Computed values

When anticotunnite dilithium oxide (-1.5% uniaxial strain along [001]) is calculated with HSE06 hybrid DFT, the calculated band gap is 7.68 eV. In experiments on unstrained Li2O (Fm-3m), the band gap is 8.0 eV (single crystal).
We ran HSE06 hybrid DFT on HgZnMg₂Se₄ [No. 8] and found that its calculated band gap is 1.98 eV.
When Sn₄Ni₈CaSr [No. 97] is calculated with N12-SX, the calculated band gap is 0.00 eV.
When Cu₂ZrSb [No. 194] is calculated with HSE06 hybrid DFT, the calculated band gap is 0.00 eV.
When SnZnAg₂S₂Te₂ [No. 40] is calculated with BEEF-vdW, the calculated band gap is 0.00 eV.
When K₄Cd₄As₂BiSb [No. 107] (-1.2% biaxial strain in the (110) plane) is calculated with HSE06 hybrid DFT, the calculated band gap is 0.56 eV.
When CdZnNi₈Mg₆ [No. 65] is calculated with r2SCAN meta-GGA, the calculated band gap is 0.00 eV.
We ran HSE06 hybrid DFT on GaAl4N2As3 [R3m] and found that its calculated band gap is 0.00 eV.